Simulation summary

* glassy boron-carbon-hydrogen (65 at.% B, 25 at.% C and 10 at.% H, 1.639 g/cm3): r²SCAN+rVV10 (remark: a learned potential made the glass) Young's modulus 152.597 GPa, mean coordination 4.678, mean bond length 1.714 Å, formation energy 0.323 eV/atom, pressure -4.503 GPa
* glassy silicon-boron-carbon-hydrogen (12 at.% Si, 71 at.% B, 8 at.% C and 9 at.% H, 2.463 g/cm3): r²SCAN+rVV10 (remark: a learned potential made the glass) Young's modulus 285.657 GPa, mean coordination 5.478, mean bond length 1.822 Å, formation energy 0.239 eV/atom, pressure 4.753 GPa
* glassy Si₀.₉₂O₀.₀₈ (2.261 g/cm3): r²SCAN+rVV10 (remark: a learned potential made the glass) Young's modulus 111.550 GPa, mean bond length 2.312 Å, formation energy -0.076 eV/atom, pressure -1.095 GPa
* glassy carbon-hydrogen (93 at.% C and 7 at.% H, 2.375 g/cm3): r²SCAN+rVV10 (remark: a learned potential made the glass) Young's modulus 313.551 GPa, mean coordination 3.215, mean bond length 1.454 Å, formation energy 0.532 eV/atom, pressure 2.309 GPa